crystal  system  theory  remark  result
gas-phase fragmentation Ir(OH)⁺ → OH⁺ + Ir  -  ωB97M-V//ωB97X-D3(BJ)  not checked against measurements  dissociation energy at 0 K 7.63 eV
amorphous In-Ga-Zn-O (In:Ga:Zn = 3:1:1)  O atom (neighbours Ga at 1.88 Å (which has 4 O), Zn at 2.17 Å (4 O), In at 2.20 Å (6 O), In at 2.23 Å (5 O); 2.69 Å from the defect) at an O vacancy (charge +2; the missing O was bonded to 3 In and 1 Ga; nearest metals Ga at 2.1 Å, In at 2.5 Å, In at 2.5 Å, In at 2.7 Å and In at 3.3 Å)  LAK ΔSCF on r2SCAN geometries  not checked against measurements; a learned potential made the glass; without the cell's charged background, about 0.2 eV higher per unit of positive charge  O 1s core-level binding energy shift relative to the O average in the defect-free film 0.59 eV
the gas-phase ion-pair formation e⁻ + CF3CF2CH3 → CH3CF2⁺ + CF3⁻ + e⁻  parent molecule: 1,1,1,2,2-pentafluoropropane  PBE0-D3(BJ)//ωB97X-D3(BJ)  not checked against measurements  thermochemical threshold at 0 K 10.11 eV
amorphous HfO2 with 6.7 OH/nm²  tetrakis(dimethylamido)hafnium adsorbed on a full inhibitor layer of 1,2,4-triazole (bound by triazole + OH* → C2H2N3* + H2O; 4.2 per nm²), lateral cell area 1.19 nm², under 10 Pa of gas  transition-state theory on HSE06-D3(BJ)//r2SCAN+rVV10  not checked against measurements; one patch of a glass that a learned potential made; with estimated vibrations  log10 θ_mol,eq (fractional, non-reactive) at 250 °C -5.7